DFT results

With r2SCAN, we obtain for N_O in amorphous In-Ga-Zn-O (In:Ga:Zn = 4:2:3) (-1 charge state, nitride N coordinated by one Zn (1.92 Å) and three In (2.09, 2.15, 2.18 Å)) (remark: a learned potential made the glass) a highest harmonic vibrational frequency of the defect atoms (host fixed) of 618 cm⁻¹ and a Bader charge on that N atom of -1.49 e.
With r2SCAN, we obtain for the F_O defect in a-Ga-Zn-O (Ga/Zn = 1/2) (charge -1, as a fluoride ion, with two electrons trapped near it, with F bonded to Zn at 2.08 Å, Zn at 2.08 Å, Zn at 2.12 Å) (remark: a learned potential made the glass) a highest harmonic vibrational frequency of the defect atoms (host fixed) of 318 cm⁻¹ and a Bader charge on that F atom of -0.81 e.
Calculations on the N_O defect in amorphous InGaZnO₄ (charge -1, as a nitride ion, with N bonded to Ga at 1.85 Å, Zn at 2.00 Å, Zn at 2.06 Å, In at 2.12 Å) with r2SCAN (remark: a learned potential made the glass) yield a highest harmonic vibrational frequency of the defect atoms (host fixed) of 696 cm⁻¹ and a Bader charge on that N atom of -1.56 e.
Calculations on the F_O defect in a-In-Ga-O (In/Ga = 2/1) (charge -1, as a fluoride ion, with two electrons trapped near it, with F bonded to Ga at 2.03 Å, In at 2.12 Å) with r2SCAN (remark: a learned potential made the glass) yield a highest harmonic vibrational frequency of the defect atoms (host fixed) of 431 cm⁻¹ and a Bader charge on that F atom of -0.81 e.
Calculations on F on O's site in amorphous In-Ga oxide (In:Ga = 3:1) (charge -1, as a fluoride ion, with two electrons trapped near it, with F bonded to Ga at 1.86 Å) with r2SCAN (remark: a learned potential made the glass; in a larger cell the conduction band may take its electrons) yield a highest harmonic vibrational frequency of the defect atoms (host fixed) of 430 cm⁻¹ and a Bader charge on that F atom of -0.81 e.
With r2SCAN, we obtain for F_O in amorphous In-Ga-Zn-O (In:Ga:Zn = 1:1:4) (charge -1, as a fluoride ion, with two electrons trapped near it, with F bonded to Ga at 1.89 Å, Zn at 2.23 Å, Zn at 2.39 Å) (remark: a learned potential made the glass; the ion has left its site, so it's more like an interstitial near a neutral vacancy) a highest harmonic vibrational frequency of the defect atoms (host fixed) of 417 cm⁻¹ and a Bader charge on that F atom of -0.81 e.
With r2SCAN, we obtain for F_O in amorphous In-Ga-Zn-O (In:Ga:Zn = 1:3:2) (q = +1, μ3-fluoride, Ga–F = 1.86 Å, Zn–F = 2.07 and 2.24 Å) (remark: a learned potential made the glass) a highest harmonic vibrational frequency of the defect atoms (host fixed) of 474 cm⁻¹ and a Bader charge on that F atom of -0.80 e.
With r2SCAN, we obtain for interstitial F in non-crystalline In-Zn oxide of metal ratio In:Zn = 2:1 (-1 charge state, F as fluoride coordinated to three In atoms at 2.13, 2.23 and 2.44 Å) (remark: a learned potential made the glass) a highest harmonic vibrational frequency of the defect atoms (host fixed) of 410 cm⁻¹ and a Bader charge on that F atom of -0.80 e.